(110)-oriented cubic HfFePtAl surface [F-43m], d_slab = 4.4 Å by r²SCAN → work function 4.29 eV
MgLaRu [P-62m], (10-10) surface, 18.8 Å film by PBEsol → work function 2.89 eV
(010)-oriented orthorhombic Co4PdNi surface [Amm2], d_slab = 3.8 Å by PBEsol → work function 4.65 eV
(001)-oriented tetragonal Ta2Nb2Ru surface [I4/mmm], d_slab = 16.3 Å by r2SCAN+SOC → work function 4.04 eV
W2S3Te, Ta substituting for W (next to 5 S and 1 Te) in a sheet, 1 in 12 by r²SCAN (remark: doubtful) → work function 5.83 eV
Sc2CoGa, (110) film, about 9 Å thick by PBEsol (remark: not the ground state) → work function 3.57 eV
(100)-oriented tetragonal VSiSb surface [P4/nmm], d_slab = 7.0 Å by MVS → work function 4.45 eV
(10-11)-oriented rhombohedral Ti6Ni7 surface [R-3m], d_slab = 4.0 Å by r2SCAN+rVV10 → work function 4.13 eV
(001)-oriented tetragonal Li2AuSn2 surface [I4_1/amd], d_slab = 19.6 Å by HSE06 → work function 3.91 eV
(10-10)-oriented hexagonal Ti2CoGa3 surface [P6_3/mmc], d_slab = 8.7 Å by HISS (remark: doubtful) → work function 4.03 eV
(11-20)-oriented trigonal ZrNbCAs surface [P-3m1], d_slab = 6.7 Å by BEEF-vdW (remark: doubtful: the differences between the cells may be largely numerical noise or rounding) → work function 4.19 eV
Mg2Pd3Sn2 [R3m], (11-20) surface, 11.2 Å film by r²SCAN → work function 4.30 eV